Simulation summary

At the Quantum ESPRESSO (PBE, equivalent core) level, the silicon dimer capped by H<sub>2</sub>P (left) and F (right) shows a Si 2p shift of the right atom of 1.08 eV. According to Quantum ESPRESSO (PBE, equivalent core), a surface with H<sub>3</sub>C–Si(O)–S–Si–OH dimers under +1.5% strain has a Si 2p shift of the right atom of 1.36 eV. According to Quantum ESPRESSO (PBE, equivalent core), HS–Si(O)(O)–CH2–Si–F dimers at −1% strain has a Si 2p shift of the right atom of 1.47 eV. At the Quantum ESPRESSO (PBE, equivalent core) level, a surface with NC–Si(O)(O)–O–Si–H dimers at a strain of +1% shows a Si 2p shift of the right atom of 1.24 eV. At the r2SCAN ΔSCF with a full core hole level, F–Si–CH2–Si–Cl dimers at −2% strain shows a Si 2p shift of the right atom of 1.05 eV. According to VASP (PBE, half hole), F–Si–Si–H dimers has a Si 2p shift of the right atom of 0.19 eV. At the Quantum ESPRESSO (PBE, equivalent core) level, the H<sub>3</sub>C–Si–CH<sub>2</sub>–Si–CH<sub>3</sub> surface dimer under +0.5% strain shows a Si 2p shift of the right atom of 0.49 eV. According to Quantum ESPRESSO (PBE, equivalent core), the H<sub>2</sub>N-Si(NH)-Si-PH<sub>2</sub> dimer structure at ε = −1.9% has a Si 2p shift of the right atom of 0.27 eV. According to VASP (PBE, half hole), H–Si(O)–CH2–Si–Cl dimers at +2% strain has a Si 2p shift of the right atom of 1.04 eV. At the VASP (PBE, half hole) level, the S-bridged dimer NC-Si-S-Si-H shows a Si 2p shift of the right atom of 0.40 eV. According to r2SCAN ΔSCF with a full core hole, the S-bridged dimer HCC-Si-S-Si-F (ε = −1%) has a Si 2p shift of the right atom of 1.31 eV. At the VASP (PBE, initial state) level, the H<sub>3</sub>CO-Si(O)-Si-CH<sub>3</sub> dimer structure at ε = +1% shows a Si 2p shift of the right atom of -0.12 eV. According to VASP (PBE, half hole), a surface of HO–Si–CH<sub>2</sub>–Si–H dimers at an applied strain of +1.5% has a Si 2p shift of the right atom of 0.66 eV. According to VASP (PBE, initial state), the SH-functionalized Si surface made up of F-Si-Si-SH dimers has a Si 2p shift of the right atom of 0.32 eV. At the Quantum ESPRESSO (PBE, equivalent core) level, the +1.5% strained, dimerized Si surface with each dangling bond capped by Br shows a Si 2p shift of the right atom of 0.54 eV. According to Quantum ESPRESSO (PBE, equivalent core), H2P–Si(O)(O)–CH2–Si–F dimers at −1% strain has a Si 2p shift of the right atom of 1.51 eV. At the VASP (PBE, initial state) level, the silicon dimer functionalized with H<sub>3</sub>CO– (left) and –CH<sub>3</sub> (right) at a strain of +1% shows a Si 2p shift of the right atom of 0.04 eV. According to VASP (PBE, initial state), H–Si(O)–O–Si–Cl dimers at +1% strain has a Si 2p shift of the right atom of 1.03 eV. At the Quantum ESPRESSO (PBE, equivalent core) level, Cl–Si(O)–S–Si–OH dimers at +1.5% strain shows a Si 2p shift of the right atom of 1.13 eV. According to VASP (PBE, half hole), the +2% strained F-Si(O)-O-Si-NH<sub>2</sub> dimer has a Si 2p shift of the right atom of 1.36 eV. According to VASP (PBE, initial state), HO–Si–Si–CH3 dimers has a Si 2p shift of the right atom of 0.00 eV. At the VASP (PBE, initial state) level, HS–Si(O)–S–Si–Cl dimers shows a Si 2p shift of the right atom of 0.98 eV. According to VASP (PBE, initial state), the F-Si(CH<sub>2</sub>)-NH-Si-Br surface dimer at ε = +1.5% has a Si 2p shift of the right atom of 0.87 eV. According to r2SCAN ΔSCF with a full core hole, the Cl-Si(O)(O)-O-Si-Cl dimer model (applied strain: −0.5%) has a Si 2p shift of the right atom of 1.69 eV.